{"formula": "beta-gallium oxyhydroxide", "sg": "Pmn2_1", "experiment": "GaO(OH) (α, Pnma): optical gap 5.27 eV (direct allowed transition, sol-gel dip-coated film on quartz, UV-VIS absorption)", "xc": "HSE06", "calculated band-gap energy [eV]": 5.20}
{"formula": "Mn2PoTe", "sg": "P-6m2", "xc": "r²SCAN+rVV10", "ΔEf [eV atom⁻¹]": -0.41}
{"formula": "FeRbTe2", "sg": "C2/m", "xc": "r²SCAN+rVV10", "calculated band-gap energy [eV]": 0.67}
{"formula": "Lu2HgSe4", "sg": "Fd-3m", "xc": "r²SCAN+rVV10", "density [g cm⁻³]": 7.52, "atomisation energy per atom [eV atom⁻¹]": 4.52}